{"compound": "Ca₂La₂Zn₃", "space_group": "R3̄m", "method": "r²SCAN", "unscreened plasma energy of free electrons [eV]": 2.09, "least unscreened plasma energy over polarisations [eV]": 1.53, "lowest plasmon [eV]": 11.28, "plasmonic quality −ε1/ε2 at 633 nm": 0.40, "sunlight absorbed by an opaque piece [%]": 41, "daylight through a 10 nm film [%]": 32}
{"compound": "Ag₂NpS₅Sr₂", "space_group": "C2/m", "method": "r²SCAN", "band centre from the valence band top (filled shells, S 3p) [eV]": -2.51}
{"compound": "AuBaLaS₂Se", "space_group": "Cmcm", "method": "r2SCAN+rVV10", "field gradient Vzz (Ba) [×10²¹ V/m²]": 3.03, "field gradient's asymmetry (Ba)": 0.94, "quadrupole coupling size (Ba) [MHz]": 17.3, "highest NQR line (Ba) [MHz]": 9.86, "field gradient Vzz (La) [×10²¹ V/m²]": 3.92, "field gradient's asymmetry (La)": 0.59}
{"compound": "Cu6AlSi", "space_group": "Pmm2", "method": "r²SCAN", "mean Bader charge (Cu) [e]": -0.28, "mean Bader charge (Al) [e]": 1.64, "mean Bader charge (Si) [e]": 0.05}
{"compound": "Rb₆S₆U", "space_group": "R3̄", "method": "r2SCAN+rVV10 shifted to the HSE06 gap", "refractive index at 589 nm (across c)": 2.27, "refractive index at 589 nm (along c)": 2.22}
{"compound": "AlGe₂Ni₈", "space_group": "Immm", "method": "r²SCAN", "electrons per atom (filled shells, Ge 4p)": 3.2, "band centre from the Fermi level (filled shells, Ge 4p) [eV]": -4.57}
{"compound": "NiZr₂", "space_group": "C2/m", "method": "r²SCAN", "electrons per atom (filled shells, Zr 4d)": 3.1, "band centre from the Fermi level (filled shells, Zr 4d) [eV]": -1.75, "electrons per atom (filled shells, Ni 3d)": 8.8, "band centre from the Fermi level (filled shells, Ni 3d) [eV]": -2.45}
{"compound": "F₇InLi₄", "space_group": "F4̄3m", "method": "r²SCAN", "electrons per atom (filled shells, In 5s)": 0.4, "band centre from the valence band top (filled shells, In 5s) [eV]": -3.52, "electrons per atom (filled shells, In 5p)": 0.5, "band centre from the valence band top (filled shells, In 5p) [eV]": -2.02, "electrons per atom (filled shells, F 2p)": 5.8, "band centre from the valence band top (filled shells, F 2p) [eV]": -0.91}